First-principles data

DFT (r2SCAN) predicts that pseudowollastonite-type barium germanate in C2/c has a net moment of 0.00 μB per atom. DFT (r2SCAN) predicts that V7Tc7Ni3Al4B14 in Amm2 has an energy of formation of -0.68 eV per atom.